DFT results

free-standing 2H-WSe2 ML with Ru at one W site and an H atom adsorbed beside it by HSE06 hybrid DFT => most stable charge with Fermi level in mid gap 0.00 e, highest stable charge 1 e, lowest stable charge -1 e